Simulation summary

[DFT (PBEsol)] ZnHgAsBr in P3m1: formation energy from the elements = -0.3 eV/atom
[DFT-LDA] cubic Ca₂Ge: VRH shear modulus G = 25.77 GPa, VRH Young's modulus = 63.57 GPa, second-order elastic constant C11 = 87.54 GPa, second-order elastic constant C12 = 15.88 GPa, second-order elastic constant C44 = 20.61 GPa
[DFT (PBE)] In3BN4 in Pm: theoretical density = 6.417 g cm⁻³, average nearest-neighbor distance ⟨d_NN⟩ = 1.875 angstrom, a = 5.379 angstrom, b-axis lattice constant = 3.400 angstrom, lattice parameter c = 5.820 angstrom, β angle of the conventional unit cell = 91.16 °
[r2SCAN meta-GGA] WTiO4 in Cmmm, -2% biaxial strain in the (010) plane (remark: doubtful: it includes the strain energy of another functional's geometry): strain energy = 5.705 meV/atom